formula & symmetry & system & theory & remark & result \\
\hline
cubic NiSi$_{2}$ (nickel disilicide) & Fm$\bar{3}$m & dissolved Sc, rich limits from the elemental reference phases or the onset of spontaneous vacancy formation, neglecting secondary compound phases & optB86b-vdW on r²SCAN geometries & the same calculation in r2SCAN missed its lab check; this route is in doubt & Ni-rich equilibrium activation enthalpy of diffusion via V_Ni, with its most stable site as the zero of energy 7.50 eV; Q (V_Ni mechanism, equilibrium, Si-rich, from the most stable site) 5.05 eV \\
trigonal Ni$_{2}$Al$_{3}$ & P$\bar{3}$m1 & dissolved Sb, rich limits from the elemental reference phases or the onset of spontaneous vacancy formation, neglecting secondary compound phases & PBEsol on r²SCAN geometries & the same calculation in r2SCAN missed its lab check; may not be converged with the cell's size; this route is in doubt & Ni-rich equilibrium activation enthalpy of diffusion via V_Ni, with its most stable site as the zero of energy 7.00 eV; Q (V_Ni mechanism, equilibrium, Al-rich, from the most stable site) 2.86 eV \\